First-principles data

The band of the symmetric N-C stretch of CH3 bonded to N (2 modes per cell) at the reacting site before the step O-Hf(C5H5)(NMe2)2* → O-HfH(C5H5)(NMe2)* + MeN=CH2 (earlier: HfCp(NMe2)3 binds at O-H and loses NMe2 as HNMe2) on α-cristobalite SiO2(101) with 4.9 single silanols per nm² (1.6 nm² cell) was studied in PBEsol, where its mean bond distance of the stretching bonds equals 1.457 Å.